With r2SCAN, we obtain for monoclinic Ga6P2As3Sb in Cm, monoclinic a formation enthalpy of -0.39 eV atom⁻¹.
Calculations on B2 NiAl in Pm-3m with LDA (remark: doubtful: it includes the strain energy of another functional's geometry) yield a formation enthalpy of -0.66 eV atom⁻¹. Measurements on NiAl (Pm-3m) find a formation enthalpy of -118.4 kJ/mol, or -0.6136 eV/atom (cubic, 298 K).
Calculations on GeCSi6 in Cm with r2SCAN yield a formation enthalpy of 0.18 eV atom⁻¹.
With PBE, we obtain for orthorhombic ordered Ga0.5Al0.5As in Pmc21, orthorhombic (remark: doubtful: it includes the strain energy of another functional's geometry) a formation enthalpy of -0.41 eV atom⁻¹.
Calculations on Re2CrMoO12 in I4/mmm with PBE yield a formation enthalpy of -1.69 eV atom⁻¹.
Calculations on RbGdSe2 in R-3m with MACE-MPA-0 (machine-learned potential) yield a formation enthalpy of -1.77 eV atom⁻¹.
Calculations on cubic Li2AuGa in F-43m, cubic with PET-OMat-S (machine-learned potential) yield a formation enthalpy of -0.53 eV atom⁻¹.
With SevenNet-l3i5 (machine-learned potential), we obtain for monoclinic ordered Mg0.5Zn0.5Cl2 in Pc, monoclinic a formation enthalpy of -1.50 eV atom⁻¹.
Calculations on monoclinic ordered Hf0.5Zr0.5S2 in P2/m, monoclinic with vdW-DF-cx (remark: doubtful: it includes the strain energy of another functional's geometry) yield a formation enthalpy of -1.82 eV atom⁻¹.
With PBEsol, we obtain for hexagonal Nb3Co3Ge2Si in P-62m, hexagonal a formation enthalpy of -0.55 eV atom⁻¹.
With vdW-DF2, we obtain for tetragonal TaNiAl2 in I-4m2, tetragonal (remark: doubtful: it includes the strain energy of another functional's geometry) a formation enthalpy of -0.21 eV atom⁻¹.
With r2SCAN, we obtain for Hf3TiO8 in I-42m (remark: doubtful: it includes the strain energy of another functional's geometry) a formation enthalpy of -3.75 eV atom⁻¹.
With PET-OMat-S (machine-learned potential), we obtain for rhombohedral Lu2Zn17 in R-3m, rhombohedral a formation enthalpy of -0.21 eV atom⁻¹.
With PET-MAD-S 1.6 (machine-learned potential), we obtain for MnP-type palladium monogermanide a formation enthalpy of -0.42 eV atom⁻¹.
With vdW-DF, we obtain for alpha-germanium monosulfide (remark: doubtful: it includes the strain energy of another functional's geometry) a formation enthalpy of -0.39 eV atom⁻¹. When it is measured, the formation enthalpy is -69 kJ/mol (298 K).
Calculations on monoclinic Y4O3S3 in Pm, monoclinic with r2SCAN (remark: doubtful: it includes the strain energy of another functional's geometry) yield a formation enthalpy of -3.12 eV atom⁻¹.